Computed values

When monoclinic La₄Mg₇Sn₆ (C2/m) is calculated with r²SCAN, the calculated band gap is 0.0 eV.
We ran r²SCAN shifted to the HSE06 gap on monoclinic CuMg₂V₂O₈ (P2₁/c) and found that its n∞ is 2.01, its ε_inf is 4.02, its RI at 589 nm is 2.05, its double refraction at long wavelengths is 0.125, its optical birefringence at 589 nm is 0.139 and its Abbe coefficient is 29.
We ran r²SCAN+rVV10 on rhombohedral Ag₂Te₃ (R3̄m) and found that its g(EF) is 0.53 per eV per atom.
When rhombohedral RbNa₂InF₆ (R3) is calculated with r²SCAN, the formation energy from the elements is -2.9 eV atom⁻¹.
We ran r²SCAN on tetragonal Ba₂InO₃Cl (P4/nmm) and found that its energy spacing of the two uppermost valence bands is 0.00 eV.
We ran r²SCAN+rVV10 on monoclinic Ba₂HgBr₆ (P2₁/c) and found that its minimum mercury–bromine bond distance d_min is 2.65 Å and its minimum barium–bromine bond distance d_min is 3.26 Å.
When Pb7TeO13 (R3m) is calculated with r²SCAN shifted to the HSE06 gap, the calculated absorption onset energy minus bandgap is 0.53 eV, the direct absorption onset at α = 10 μm⁻¹ is 3.58 eV, the direct absorption coefficient at 589 nm is 0.00 per μm and the η_max of an ideal 0.5 μm thick solar cell (direct transitions only) is 7.5 %.
We ran r²SCAN+rVV10 on monoclinic ZrTeSe₄ (P2/m) and found that its conduction-band mass along the layers is 0.32 m0, its electron DOS mass mde is 0.90 m0, its conduction-band effective DOS at 300 K is 2.1e+19 per cm³, its energy separation to the next conduction band is 0.15 eV, its hole eff. mass is 0.26 m0 and its in-plane effective mass of holes is 0.20 m0.
We ran r²SCAN on RbV2SbO8 (Pnma) and found that its magnitude of the Sb quadrupole coupling constant is 19.6 MHz and its highest pure quadrupole resonance frequency of antimony is 5.69 MHz.
When tetragonal RhPt₆Sb (P4/mmm) is calculated with r²SCAN, the N_4d(EF) of Rh in states/(eV·Rh atom) is 1.98, the N_5d(EF) of Pt in states/(eV·Pt atom) is 0.87, the N_5s(EF) of Sb in states/(eV·Sb atom) is 0.17 and the N_5p(EF) of Sb in states/(eV·Sb atom) is 0.24.
When Mg2TiPd8 (C2/m) is calculated with r²SCAN, the Im ε_inter at ħω = 3 eV is 13 and the Im ε_inter at ħω = 5 eV is 5.3.
We ran r²SCAN+rVV10 on orthorhombic Ho₅Bi₃ (Pnma) and found that its avg. Bader vol. (Ho) is 21.0 Å^3 and its avg. Bader vol. (Bi) is 40.6 Å^3.
We ran r²SCAN+U on triclinic BaSr₃Co₄O₁₂ (P1) and found that its C44 is 43.2 GPa, its C55 is 33.0 GPa, its C66 is 19.7 GPa, its C14 is -1.2 GPa, its C15 is -11.5 GPa and its C16 is 1.1 GPa.
When tetragonal HfMnRh₆ (P4/mmm) is calculated with r²SCAN, the nearest-neighbour Rh–Rh distance is 2.66 Å, the minimum manganese–rhodium bond distance d_min is 2.69 Å and the minimum hafnium–rhodium bond distance d_min is 2.74 Å.
When Sr2IrPdAl4 (Amm2) is calculated with r²SCAN, the reflectance at 450 nm is 36 %, the reflectance at 550 nm is 49 %, the reflectance at 633 nm is 59 % and the reflectance at 650 nm is 61 %.
When tetragonal TbFeSi (P4/nmm) is calculated with r²SCAN, the color coordinate L* is 73, the CIELAB a* (+ red, − green) is 4, the yellowness (b*) is 3 and the chroma (C*ab) is 5.